First-principles data

aqueous cleavage of the Si-N bond of Si(NH2)2-NH in the ring Si(NH2)2NH(SiH2NH)2 (a cluster model of silicon nitride) by F⁻, 3 further explicit waters, etchant at 1 mol/L, associative path by LC-ωPBE-D3(BJ)/SMD//B3LYP-D4 (remark: this method missed its lab check; the change with temperature is unreliable; ωB97M-V's Si-N barriers are far below those from measured etch rates) -> log10 of the per-bond transition state theory rate in s⁻¹ at 80 °C in 1 M etchant -1.3
Ti–O bond-breaking step in the wet etching of TiO2 (modeled by the Ti(OH)3-OTi(OH)3 cluster) by aqueous HO2⁻ with retention of the etchant's O–O bond, 3 further explicit waters, etchant at 1 mol/L, a path on which the metal first binds the new group by LC-ωPBE-D3(BJ)/SMD//B3LYP-D4 (remark: this method missed its lab check; the change with temperature is unreliable; the metal has fewer neighbors than in many solids, so may react far more easily than its film; the metal may hold too few waters; ωB97M-V's barriers on metals are below measured ones; forms with a further bridge, which can be much lower, were left out) -> log10 of the per-bond transition state theory rate in s⁻¹ at 80 °C in 1 M etchant 6.4
aqueous Ge-Si scission with OH⁻ as the etching species (GeH(GeH3)2-SiH3 cluster for SiGe), 3 further explicit waters, etchant at 1 mol/L, direct path with no adduct by LC-ωPBE-D3(BJ)/SMD//B3LYP-D4 (remark: this method missed its lab check; the change with temperature is unreliable; ωB97M-V's barriers for Ge and SiGe are far above those from measured etch rates) -> log10 of the per-bond transition state theory rate in s⁻¹ at 80 °C in 1 M etchant -8.8
F⁻-induced Si–H bond scission in the SiGe model cluster Si(GeH3)F2–H in water, 3 further explicit waters, etchant at 1 mol/L, associative path by LC-ωPBE-D3(BJ)/SMD//B3LYP-D4 (remark: this method missed its lab check; the change with temperature is unreliable) -> log10 of the per-bond transition state theory rate in s⁻¹ at 80 °C in 1 M etchant -0.3
the aqueous cleavage of the Si-N bond of Si(NHSiH3)2(OH)-NHSiH3 (a cluster model of silicon nitride) by water (helped by NH3), 3 further explicit waters, etchant at 1 mol/L, associative path by r2SCAN-D4/SMD//B3LYP-D4 (remark: this method missed its lab check; the change with temperature is unreliable; ωB97M-V's Si-N barriers are far below those from measured etch rates) -> log10 of the per-bond transition state theory rate in s⁻¹ at 80 °C in 1 M etchant 2.7
F⁻ attack on a Si(OH)3-OSiH3 cluster representing SiO2 with Si–O bond rupture in aqueous medium, 3 further explicit waters, etchant at 1 mol/L, associative path by LC-ωPBE-D3(BJ)/SMD//B3LYP-D4 (remark: this method missed its lab check; the change with temperature is unreliable) -> log10 of the per-bond transition state theory rate in s⁻¹ at 80 °C in 1 M etchant 1.0
the aqueous cleavage of the Ge-H bond of GeH(SiH3)F-H (a cluster model of SiGe) by HF2⁻, 3 further explicit waters, etchant at 1 mol/L, associative path by PBE0-D3(BJ)/SMD//B3LYP-D4 (remark: this method missed its lab check; the change with temperature is unreliable; ωB97M-V's barriers for Ge and SiGe are far above those from measured etch rates) -> log10 of the per-bond transition state theory rate in s⁻¹ at 80 °C in 1 M etchant -5.6
aqueous Si–N cleavage in a silicon nitride cluster model (ring Si(OH)2NH(SiH2NH), site Si(OH)2-NH, etching species HF2⁻), 3 further explicit waters, etchant at 1 mol/L, associative path by r2SCAN-D4/SMD//B3LYP-D4 (remark: this method missed its lab check; the change with temperature is unreliable; ωB97M-V's Si-N barriers are far below those from measured etch rates) -> log10 of the per-bond transition state theory rate in s⁻¹ at 80 °C in 1 M etchant 6.5
cleavage of the Mo–O bond by H2SO4 in water for the MoO2(OH)-OMoO2OH cluster model of MoO3, 3 further explicit waters, etchant at 1 mol/L, its parts already together, a path on which the metal first binds the new group by PBE0-D3(BJ)/SMD//B3LYP-D4 (remark: this method missed its lab check; the change with temperature is unreliable; rough, as its top isn't a saddle; the metal has fewer neighbors than in many solids, so may react far more easily than its film; the metal may hold too few waters; ωB97M-V's barriers on metals are below measured ones; forms with a further bridge, which can be much lower, were left out) -> log10 k (Eyring, per bond, k in s⁻¹, 80 °C, 1 M preassociated etchant) 6.7, log10 k (Eyring, per bond, k in s⁻¹, 160 °C, 1 M preassociated etchant) 5.5
Ga(OH)2(H2O)-OIn(OH)2(H2O) + HCl reaction in water (Ga-O cleavage, cluster model of In, Ga, Zn or Sn oxide, e.g. IGZO, ITO), 3 further explicit waters, etchant at 1 mol/L, its parts already together, a path on which the metal first binds the new group by LC-ωPBE-D3(BJ)/SMD//B3LYP-D4 (remark: this method missed its lab check; the change with temperature is unreliable; rough, as its top isn't a saddle; the metal has fewer neighbors than in many solids, so may react far more easily than its film; the metal may hold too few waters; ωB97M-V's barriers on metals are below measured ones; forms with a further bridge, which can be much lower, were left out) -> log10 k (Eyring, per bond, k in s⁻¹, 80 °C, 1 M preassociated etchant) 8.3
aqueous cleavage of the Si-O bond of Si(OH)3-OH by OH⁻, 3 further explicit waters, etchant at 1 mol/L, associative path by ωB97M-V/C-PCM//B3LYP-D4 (remark: this method missed its lab check; the change with temperature is unreliable) -> log10 of the per-bond transition state theory rate in s⁻¹ at 80 °C in 1 M etchant 5.6
aqueous Ga–As oxidation reaction between H2O2 and the Ga(OH)2(H2O)–AsH2 molecular cluster model of GaAs, 1 further explicit water, etchant at 1 mol/L, multistep oxidation by PBE0-D3(BJ)/SMD//B3LYP-D4 (remark: this method missed its lab check; the change with temperature is unreliable; B3LYP-D4 and ωB97M-V disagree, so the saddle may be misplaced; the metal has fewer neighbors than in many solids, so may react far more easily than its film; the metal may hold too few waters; ωB97M-V's barriers on metals are below measured ones) -> log10 of the per-bond transition state theory rate in s⁻¹ at 80 °C in 1 M etchant -1.8
combined attack of HF and H3O⁺ in aqueous solution that cleaves the Si–N bond at a SiH-NH vertex of the Si4(NH)6 cage (silicon nitride cluster model, H on the other vertices), 3 further explicit waters, etchant at 1 mol/L, its parts already together, associative path by r2SCAN-D4/SMD//B3LYP-D4 (remark: this method missed its lab check; in ωB97M-V/SMD the path only runs downhill; the change with temperature is unreliable; ωB97M-V's Si-N barriers are far below those from measured etch rates) -> log10 k (Eyring, per bond, k in s⁻¹, 80 °C, 1 M preassociated etchant) 12.9
the aqueous cleavage of the Si-O bond of Si(OSiH3)F2-OSiH3 (a cluster model of SiO2) by F⁻ with NH4⁺, 3 further explicit waters, etchant at 1 mol/L, its parts already together, associative path by r2SCAN-D4/SMD//B3LYP-D4 (remark: this method missed its lab check; the change with temperature is unreliable) -> log10 k (Eyring, per bond, k in s⁻¹, 80 °C, 1 M preassociated etchant) 6.6
the aqueous cleavage of the Ti-N bond of Ti(OH)3-NHTi(OH)3 (a cluster model of the oxidised surface of a nitride of Ti) by H2PO4⁻, 3 further explicit waters, etchant at 1 mol/L, a path on which the metal first binds the new group by LC-ωPBE-D3(BJ)/SMD//B3LYP-D4 (remark: this method missed its lab check; the change with temperature is unreliable; the metal has fewer neighbors than in many solids, so may react far more easily than its film; the metal may hold too few waters; ωB97M-V's barriers on metals are below measured ones; forms with a further bridge, which can be much lower, were left out) -> log10 of the per-bond transition state theory rate in s⁻¹ at 80 °C in 1 M etchant 7.0, log10 of the per-bond transition state theory rate in s⁻¹ at 160 °C in 1 M etchant 8.3
cleavage of the Zn–O bond in the Zn(OH)(H2O)2–OIn(OH)2(H2O) cluster (a model of In, Ga, Zn or Sn oxide, e.g. IGZO or ITO) by aqueous HF2⁻, 3 further explicit waters, etchant at 1 mol/L, a path on which the metal first binds the new group by PBE0-D3(BJ)/SMD//B3LYP-D4 (remark: this method missed its lab check; the change with temperature is unreliable; the metal has fewer neighbors than in many solids, so may react far more easily than its film; the metal may hold too few waters; ωB97M-V's barriers on metals are below measured ones; forms with a further bridge, which can be much lower, were left out) -> log10 of the per-bond transition state theory rate in s⁻¹ at 80 °C in 1 M etchant 7.0
SiH(SiH3)2-H + HO2⁻ reaction (aqueous Si-H oxidation, cluster model of Si), 3 further explicit waters, etchant at 1 mol/L, multistep oxidation by PBE0-D3(BJ)/SMD//B3LYP-D4 (remark: this method missed its lab check; the change with temperature is unreliable) -> log10 of the per-bond transition state theory rate in s⁻¹ at 80 °C in 1 M etchant 1.3
aqueous cleavage of the Si-N bond of Si(OH)-NH at a corner of the cage Si4(NH)6, whose other corners bear H (a cluster model of silicon nitride) by acid hydrolysis with H3O⁺, 3 further explicit waters, etchant at 1 mol/L, associative path by PBE0-D3(BJ)/SMD//B3LYP-D4 (remark: this method missed its lab check; the change with temperature is unreliable; ωB97M-V's Si-N barriers are far below those from measured etch rates) -> log10 of the per-bond transition state theory rate in s⁻¹ at 80 °C in 1 M etchant 9.2, log10 of the per-bond transition state theory rate in s⁻¹ at 160 °C in 1 M etchant 9.7
the aqueous cleavage of the Ga-O bond of GaF2(H2O)-OGa(OH)2(H2O) (a cluster model of Ga2O3) by HF2⁻, 3 further explicit waters, etchant at 1 mol/L, a path on which the metal first binds the new group by LC-ωPBE-D3(BJ)/SMD//B3LYP-D4 (remark: this method missed its lab check; the change with temperature is unreliable; the metal has fewer neighbors than in many solids, so may react far more easily than its film; the metal may hold too few waters; ωB97M-V's barriers on metals are below measured ones; forms with a further bridge, which can be much lower, were left out) -> log10 of the per-bond transition state theory rate in s⁻¹ at 80 °C in 1 M etchant 8.7
aqueous Ge-O scission with HF2⁻ as the etching species (GeH2(SiH3)-OH cluster for SiGe), 3 further explicit waters, etchant at 1 mol/L, associative path by ωB97M-V/C-PCM//B3LYP-D4 (remark: this method missed its lab check; the change with temperature is unreliable) -> log10 of the per-bond transition state theory rate in s⁻¹ at 80 °C in 1 M etchant 2.7
aqueous Ge-O scission with OH⁻ as the etching species (GeCl(OH)2-OGeH3 cluster for GeO2), 3 further explicit waters, etchant at 1 mol/L, associative path by PBE0-D3(BJ)/SMD//B3LYP-D4 (remark: this method missed its lab check; the change with temperature is unreliable) -> log10 of the per-bond transition state theory rate in s⁻¹ at 80 °C in 1 M etchant 4.5
the aqueous cleavage of the Ga-Sb bond of Ga(OH)2(H2O)-SbH2 (a cluster model of GaSb) by H3PO4, 3 further explicit waters, etchant at 1 mol/L, a path on which the metal first binds the new group by PBE0-D3(BJ)/SMD//B3LYP-D4 (remark: this method missed its lab check; the change with temperature is unreliable; the metal has fewer neighbors than in many solids, so may react far more easily than its film; the metal may hold too few waters; ωB97M-V's barriers on metals are below measured ones) -> log10 of the per-bond transition state theory rate in s⁻¹ at 80 °C in 1 M etchant 0.5, log10 of the per-bond transition state theory rate in s⁻¹ at 160 °C in 1 M etchant 2.7
breaking of the Si-N bond by HF2⁻(aq) in SiN_x modeled as the cluster Si(NH2)2(OH)-NHSiH3, 3 further explicit waters, etchant at 1 mol/L, associative path by ωB97M-V/C-PCM//B3LYP-D4 (remark: this method missed its lab check; the change with temperature is unreliable; probably overstates the barrier, as another protonated group would leave first; ωB97M-V's Si-N barriers are far below those from measured etch rates) -> log10 of the per-bond transition state theory rate in s⁻¹ at 80 °C in 1 M etchant 1.4
aqueous cleavage of the Si-Si bond of SiH(NH2)2-SiH3 (a cluster model of silicon-rich nitride) by HF2⁻, 3 further explicit waters, etchant at 1 mol/L, associative path by DLPNO-CCSD(T)/CBS//B3LYP-D4 plus ωB97M-V/SMD solvation (remark: this method missed its lab check; the change with temperature is unreliable; probably overstates the barrier, as another protonated group would leave first) -> log10 of the per-bond transition state theory rate in s⁻¹ at 80 °C in 1 M etchant 2.9